Calculated properties

r2SCAN meta-GGA predicts that a sheet of trigonal CuAs2Se [P3m1] (1 layer) has an electronic density of states near the Fermi level (within about 0.2 eV) of 0.466 states/eV per atom.

TM gives orthorhombic AlAg [Pmmn] an electronic density of states near the Fermi level (within about 0.2 eV) of 0.241 states/eV per atom and an average electron speed at the Fermi level of 8.565 10⁵ m/s.

vdW-DF gives a (110) slab of tetragonal Au4RhY5 [P4/mmm] (10.0 Å film) (remark: doubtful) an electronic density of states near the Fermi level (within about 0.2 eV) of 0.741 states/eV per atom.

DFT (PBEsol) gives a (100) slab of tetragonal Ir2PrGe2 [P4/nmm] (4.2 Å film) (remark: doubtful) an electronic density of states near the Fermi level (within about 0.2 eV) of 1.696 states/eV per atom.

HSE12s gives WRu5 [P-62m] an electronic density of states near the Fermi level (within about 0.2 eV) of 0.603 states/eV per atom.

rMS-RPBEl predicts that a sheet of trigonal GeSeTe [P3m1] (2 layers) has an electronic density of states near the Fermi level (within about 0.2 eV) of 0.544 states/eV per atom.

DFT-LDA gives cubic SnCoRuMn [F-43m] an electronic density of states near the Fermi level (within about 0.2 eV) of 0.773 states/eV per atom, an average electron speed at the Fermi level of 1.667 10⁵ m/s, a spin polarisation of the electronic states near the Fermi level of 87.01 % and a largest on-site spin moment of 2.983 μ_B.

optPBE-vdW gives a (311) slab of cubic NiSi2 [Fm-3m] (19.5 Å film) an electronic density of states near the Fermi level (within about 0.2 eV) of 0.266 states/eV per atom.

HISS gives a (101) slab of L10 IrNb (4.6 Å film) (remark: doubtful: the cells may differ in a second way, such as a distortion that only some of them made, so their differences needn't come from the stated change) an electronic density of states near the Fermi level (within about 0.2 eV) of 0.650 states/eV per atom.

r2SCAN meta-GGA predicts that the (100) surface of Mg3Y2Co2 [Cmmm] (7.4 Å film) has an electronic density of states near the Fermi level (within about 0.2 eV) of 0.905 states/eV per atom.

rev-vdW-DF2 predicts that monoclinic SnInSr2 [P21/m] has an electronic density of states near the Fermi level (within about 0.2 eV) of 0.589 states/eV per atom.

HISS+SOC gives a (100) slab of tetragonal Nb4N5 [I4/m] (3.4 Å film) an electronic density of states near the Fermi level (within about 0.2 eV) of 0.209 states/eV per atom.

HISS gives a (10-11) slab of rhombohedral SnGaCu [R-3m] (11.0 Å film) an electronic density of states near the Fermi level (within about 0.2 eV) of 0.263 states/eV per atom.

TM gives rhombohedral Sc3La2 [R-3m] an electronic density of states near the Fermi level (within about 0.2 eV) of 1.240 states/eV per atom.

r2SCAN+rVV10 predicts that NbW2S3Te3 [Cm] has an electronic density of states near the Fermi level (within about 0.2 eV) of 0.369 states/eV per atom.

DFT (PBEsol) predicts that a (11-20) slab of hexagonal RuWB4 [P-6m2] (8.7 Å film) has an electronic density of states near the Fermi level (within about 0.2 eV) of 0.427 states/eV per atom.

DFT (PBEsol) gives tetragonal Ga2Co4Mn2C [I4/mmm] an electronic density of states near the Fermi level (within about 0.2 eV) of 0.586 states/eV per atom, a spin polarisation of the electronic states near the Fermi level of -12.02 %, a shear modulus (VRH average) of 97.73 GPa, a Hill-averaged Young's modulus of 254.2 GPa, a c11 of 335.9 GPa and a c12 of 108.4 GPa.

DFT (PBEsol) predicts that tetragonal Zn2Mg2Sr [I4/mmm] has an electronic density of states near the Fermi level (within about 0.2 eV) of 0.600 states/eV per atom.

HSE06+D3(BJ) gives monoclinic W2NbS5Te [Cm] an electronic density of states near the Fermi level (within about 0.2 eV) of 0.249 states/eV per atom.

mBEEF predicts that a (100) slab of tetragonal RhLaNP [P4/nmm] (5.8 Å film) has an electronic density of states near the Fermi level (within about 0.2 eV) of 0.516 states/eV per atom.

r2SCAN+SOC predicts that a sheet of monoclinic ordered Hf0.5Zr0.5STe [C2/m] (1 layer) has an electronic density of states near the Fermi level (within about 0.2 eV) of 0.110 states/eV per atom.

DFT (PBEsol) predicts that trigonal Mo2Ta2CN [P-3m1] has an electronic density of states near the Fermi level (within about 0.2 eV) of 0.532 states/eV per atom, a shear modulus (VRH average) of 126.2 GPa, a Hill-averaged Young's modulus of 328.6 GPa, a c11 of 442.6 GPa, a c12 of 170.4 GPa and a c13 of 201.4 GPa.

DFT (PBEsol) predicts that the (110) surface of NbAuAl [I4mm] (8.4 Å film) has an electronic density of states near the Fermi level (within about 0.2 eV) of 0.565 states/eV per atom.

r2SCAN meta-GGA predicts that MgY2Ga2 [P4/mbm] has an electronic density of states near the Fermi level (within about 0.2 eV) of 0.624 states/eV per atom.